DFT results

Q: What does HSE give for Ti8Nb2C7N in Pm (middle pair)?
A: The density of states N(E) averaged over approximately E_F ± 0.4 eV is 0.282 states/eV per atom.

Q: What does GGA-PBEsol give for copper on the rhodium site in A15 Cr3Rh in Pm-3n (substituted fraction x = 1/8)?
A: The density of states N(E) averaged over approximately E_F ± 0.4 eV is 1.343 states/eV per atom.

Task: estimate the optB88-vdW result for zirconium on the hafnium site in Ba2LaHfO6 in C2/m (substituted fraction x = 1/4).
Answer: density of states N(E) averaged over approximately E_F ± 0.4 eV 0.918 states/eV per atom

Task: estimate the r²SCAN result for a neutral boron vacancy (site 2 of 5) in InB5P3As3 in Cm (36 atoms/cell).
Answer: density of states N(E) averaged over approximately E_F ± 0.4 eV 0.089 states/eV per atom

Task: estimate the vdW-DF-cx result for Ta3Sn in Pm-3n.
Answer: density of states N(E) averaged over approximately E_F ± 0.4 eV 1.036 states/eV per atom

Task: estimate the GGA-PBEsol result for FeCo2 in P4/mmm.
Answer: density of states N(E) averaged over approximately E_F ± 0.4 eV 1.047 states/eV per atom, spin polarization ratio near the Fermi energy -68.26 % and max. atomic spin moment m_s 2.702 μ_B

Q: What does DFT-LDA give for a neutral Co-on-Cu antisite in ZrCoCu2 in I4/mmm (36-atom cell)?
A: The density of states N(E) averaged over approximately E_F ± 0.4 eV is 0.402 states/eV per atom.

Q: What does HISS give for neutral antisite rhodium on the niobium sublattice (site 5 of 5) in TaNb14Rh in P4/mmm (32 atoms/cell)?
A: The density of states N(E) averaged over approximately E_F ± 0.4 eV is 0.846 states/eV per atom.

Task: estimate the HSE result for indium on the silver site in Ag2Cu3Al8 in Cmmm (substituted fraction x = 1/4).
Answer: density of states N(E) averaged over approximately E_F ± 0.4 eV 0.245 states/eV per atom

Q: What does r²SCAN give for magnesium on the silver site (site 1 of 3) in Sc6IrAg5 in Immm (substituted fraction x = 1/10)?
A: The density of states N(E) averaged over approximately E_F ± 0.4 eV is 0.739 states/eV per atom.

Q: What does optB86b-vdW give for InTe (indium(II) telluride) in Fm-3m?
A: The density of states N(E) averaged over approximately E_F ± 0.4 eV is 0.457 states/eV per atom.

Q: What does r2SCAN+SOC give for a neutral Zr vacancy (site 1 of 5) in HfZr12Al3 in P4/mmm (32-atom cell)?
A: The density of states N(E) averaged over approximately E_F ± 0.4 eV is 1.004 states/eV per atom.